compound; symmetry; case; functional; remark; result
Lu5Ru2O12; C2/m; -; r2SCAN shifted to the HSE06 gap; -; "long-wavelength refractive index 2.46; high-frequency dielectric constant 6.08; real part of the complex refractive index at 589 nm 2.35; static electronic birefringence 0.501; birefringence at 589 nm 0.658; direct absorption onset at α = 1 μm⁻¹ 1.48 eV"
orthorhombic BaSrAuN; Cmcm; electron carriers; r2SCAN+SOC; The undoped crystal's own electrons and holes change the coefficient by 10 μV/K or more up to 10¹⁸ per cm³ at 300 K, up to 10²⁰ at 600 K and up to 10²⁰ at 900 K, and the second set's often at heavier doping and lower temperature too. Those values hang on the gap, and on giving electrons and holes the same relaxation time. r2SCAN usually makes a gap too narrow; peak τ-scaled power factor σS²/τ at 900 K under the constraint abs(S) ≥ 100 μV K⁻¹ 21 ×10¹⁰ W/(m K² s)
Sr6MgAu; Amm2; -; r²SCAN; -; "Au quadrupolar coupling constant CQ (absolute value) 156 MHz; Au NQR frequency ν_NQR (highest line) 78.0 MHz"
Fe(110) [Im-3m]/BiFeO3(11-20) [R3c] Schottky contact; -; -; r2SCAN+rVV10 with HSE06 band edges; this method failed a lab check: a barrier's change between two metals on one substrate; "electron injection barrier 0.96 eV; hole injection barrier 2.42 eV"
tetragonal ordered Ba0.5Sr1.5Zn; P4mm; -; r²SCAN; -; "DOS at EF 0.57 per eV per atom; bare Sommerfeld coefficient 4.02 mJ/(mol K²)"
orthorhombic CsNpOsO6; Imma; -; r²SCAN; -; "Os quadrupolar coupling constant CQ (absolute value) 362 MHz; Os NQR frequency ν_NQR (highest line) 182 MHz"
tetragonal HfCo2Au; P4/mmm; -; r²SCAN; -; "EFG tensor eigenvalue Vzz for Au 0.37 ×10²¹ V/m²; Au-site field-gradient asymmetry parameter 0.00; Au quadrupolar coupling constant CQ (absolute value) 4.88 MHz; Au NQR frequency ν_NQR (highest line) 2.44 MHz"
tetragonal MnRhPdAl; I-4m2; -; r2SCAN+SOC; -; "magnetocrystalline anisotropy energy per unit volume -0.061 MJ/m³; anisotropy energy E_ani -0.021 meV per magnetic atom"